Calculated properties

Compound & System & Method & Remark & Common logarithm of the rate in s⁻¹ per empty site for crossing the barrier from the gas at 1 Torr and 25 °C & Common logarithm of the rate in s⁻¹ per empty site for crossing the barrier from the gas at 1 Torr and 250 °C & Common logarithm of the rate in s⁻¹ per empty site for crossing the barrier from the gas at 1 Torr and 600 °C & Base-10 logarithm of the first-order rate constant in s⁻¹ for reaction of the adsorbed reactant at 25 °C & Base-10 logarithm of the first-order rate constant in s⁻¹ for reaction of the adsorbed reactant at 250 °C & Base-10 logarithm of the first-order rate constant in s⁻¹ for reaction of the adsorbed reactant at 600 °C \\
\hline
α-cristobalite SiO2(101) with a surface chlorine density of 4.9 nm⁻² & etch step (*O)3SiCl + Cl2(g) → (*O)2SiCl2 + *OCl (Cl2 breaking the Si-O back bond), 1.63 nm² supercell & transition-state theory on r2SCAN+rVV10 & this method missed its lab check on barriers; a lower path may exist & -44.8 & -24.8 & -14.0 & -39.1 & -17.5 & -6.1 \\